Formula, Space group, System, Theory, Result
orthorhombic RuIr3Si2, "Pmc21, no. 26", "iron at the iridium position (FeIr) (next to 6 Ir, 2 Ru and 5 Si), 1 in 12", HSEsol, density of states N(E) averaged over approximately E_F ± 0.4 eV 0.319 states/eV per atom; spin polarisation near the Fermi level 2.09 %; total spin moment m_s of the cell 3.261 μB; maximum local spin moment 3.350 μB
In2GeO, Fdd2, -, SevenNet-l3i5 (machine-learned potential), average volume per atom 23.6 Å³/atom